Simulation summary

## La3PbC (Pm-3m)
PBEsol+SOC results
transition temperature Tc calculated with μ* set to 0.10: 5.1 K
transition temperature Tc calculated with μ* set to 0.16: 2.8 K

## ThNiSi (I41md)
PBEsol+SOC results
transition temperature Tc calculated with μ* set to 0.10: 3.7 K
transition temperature Tc calculated with μ* set to 0.16: 1.7 K